With r²SCAN, we obtain for the Sc<sub>4</sub>SbTe<sub>3</sub>(100) surface (space group I4/mmm) a surface energy of 0.45 J/m^2. With r²SCAN, we obtain for the Zr<sub>2</sub>Y<sub>3</sub>N<sub>4</sub>(101) surface (space group C2/m) a surface energy of 1.43 J/m^2. With r2SCAN+rVV10, we obtain for the wurtzite lithium chloride(20-21) surface a surface energy of 0.42 J/m^2. Calculations on the AlBiO<sub>3</sub>(010) surface (space group Pcca) with r2SCAN+rVV10 yield a surface energy of 0.82 J/m^2.